Simulation summary

Calculations on AsP3Te6 [Cm] with PBEsol+D3(BJ) (remark: doubtful: it includes the strain energy of another functional's geometry) yield a mixing enthalpy with respect to R-3m As2Te3 and R-3m P2Te3 of 21.83 meV/atom.